DFT results

tetragonal calcium vanadium oxide CaV2O6 [I4/mmm], (001) slab by DFT (r2SCAN) → VBM depth below vacuum 8.2 eV